Simulation summary

With r2SCAN meta-GGA, we obtain for Se2S in P21/c an average volume per atom of 30.4 Å³ per atom.